formula & space group & method & result \\
\hline
Nb6InBi & Pm-3 & DFT (r2SCAN) & magnetic moment 0.1 μB/atom \\
Fe2VO3(PO4) & Cm & r²SCAN+U & electron effective mass along b 3.8 m_e; conduction-band effective mass at 4° from the a axis 7.8 m_e; electron effective mass along a direction 4° from the reciprocal axis c* 40 m_e \\